Simulation summary

Compound  Symmetry  Case  Method  Remark  Threshold defect concentration (10% decrease in lattice thermal conductivity κ_lat, 300 K) [cm^-3]  Threshold defect concentration (50% decrease in lattice thermal conductivity κ_lat, 300 K) [cm^-3]
4H-SiC  P6₃mc, No. 186  Er_Si, 4H polytype, quasicubic silicon site, -1 charge state, without phonon-electron scattering, orientational average  r2SCAN + T-matrix and Boltzmann transport  this method missed its lab check on dopants that give free carriers; the defect's scattering is probably a little low  1.6e+18  3.2e+19